With PBE, we obtain for a neutral Ta vacancy in Ta2O5 (Cmmm) (28-atom cell) a mean outward NN displacement Δr around the defect of -0.084 angstrom and a maximum host-atom displacement of 1.310 angstrom.
Calculations on a neutral cesium vacancy defect (v_Cs) in CsKMnH₆ (#216) (36-atom supercell) with PBE yield a cell spin magnetic moment of 12.97 Bohr magnetons and a largest atomic spin magnetic moment of 2.301 Bohr magnetons.
With PET-OMAD-S (machine-learned potential), we obtain for ordered In₀.₈Al₀.₂P (#82) a formation enthalpy of -0.27 eV atom⁻¹.
With r2SCAN, we obtain for a neutral palladium vacancy defect (v_Pd) in PdNiSi₂ (#11) (vs. pure elements, 32 atoms/cell) (remark: doubtful: it includes the strain energy of another functional's geometry) an energy of formation of 2.49 eV.
With PBEsol, we obtain for a (110)-oriented film of ordered Ta₀.₅Nb₀.₅C (roughly 11 Å in thickness, a {100} face of the cubic parent, outermost niobium substituted with tungsten) (remark: doubtful) an electronic DOS in a window of about ±0.2 eV centered on the Fermi energy of 0.362 states/eV per atom.
With PBE, we obtain for silicon-site indium (In_Si) (next to 4 Ni) in CoNi₂Si₆ (#164) (doped with 4.17% indium) an electronic DOS in a window of about ±0.4 eV centered on the Fermi energy of 0.214 states/eV per atom.
Calculations on SnSi₂N₄ (#11) with PET-OMAD-S (machine-learned potential) yield a bulk modulus B of 188 GPa.
Calculations on Bi₂Sb₄Se₆Te₃ (#12) with PET-MAD-S 1.6+D3(BJ) (machine-learned potential) yield a G_Hill of 18.49 GPa, a Young's modulus E in the Hill approximation of 47.29 GPa and a polycrystalline Poisson's ratio ν (Hill average) of 0.279.
With PBE, we obtain for IrPt2NiSi4 (Pm) a mean atomic volume of 14.4 Å³ per atom.
With HSE06@PBE, we obtain for the (11-20) surface of GaAlN2 (P3m1) (7.9 Å film) a calculated bandgap of 3.44 eV.
Calculations on a (100)-oriented surface of Zr₃Ga₂ (#127) (d_slab = 10.9 Å) with PBEsol yield a specific surface energy of 2.20 J/m^2.
With r2SCAN+D3(BJ), we obtain for a 2D slab of GeCrTe₃ (#148) (1 layer thick) a largest atomic spin magnetic moment of 3.318 Bohr magnetons.